{"compound": "Sr6ZrO8", "space_group": "Fm-3m", "system": "temperature: 600, mass of: Sr, mass: 24.3", "method": "Boltzmann equation in the hybrid HSE06, with Sr's mass set to 24.3", "average κL at 600 K (HSE06 BTE, one element's mass modified) [W/m-K]": 3.13, "maximum directional κ_lat at T = 600 K from the phonon BTE with HSE06 force constants and an artificial mass for one element [W/m-K]": 3.13, "smallest eigenvalue of κ_lat (HSE06, phonon BTE, T = 600 K, one element's mass altered) [W/m-K]": 3.13, "ratio of maximum to minimum directional lattice thermal conductivity at 600 K from the Boltzmann transport equation with HSE06 and a modified atomic mass for one element": 1.00, "HSE06-BTE mean phonon thermal conductivity κph at 600 K with no isotope disorder and the mass of one element substituted [W/m-K]": 3.14, "average phonon linewidth-to-frequency ratio at 600 K from the HSE06 Boltzmann transport equation with the mass of one element altered [%]": 4.92}